{"compound": "clean (001)-oriented C54 TiSi2 surface", "system": "Cl atom (bonded to Si; one of 2 alike) of intact adsorbed SiCl4, 0.64 nm⁻² coverage", "method": "r2SCAN ΔSCF on r2SCAN+rVV10 geometries", "remark": "not checked against measurements; the thin slab distorts; the surface is metastable, as it has a lower form; at best metastable, as a reacted form is lower", "Cl 2p3/2 CLS in the initial-state approximation, relative to Cl bonded to Si in gas-phase SiCl4, after addition of the adsorbate-free slab's work function [eV]": 0.62}
{"compound": "pristine RuAl(110)", "system": "Cl atom (bonded to Si; one of 2 alike) of intact adsorbed SiCl4, 1.00 nm⁻² coverage", "method": "r2SCAN ΔSCF on r2SCAN+rVV10 geometries", "remark": "not checked against measurements; at best metastable, as a reacted form is lower", "Cl 2p3/2 CLS in the initial-state approximation, relative to Cl bonded to Si in gas-phase SiCl4, after addition of the adsorbate-free slab's work function [eV]": 0.87}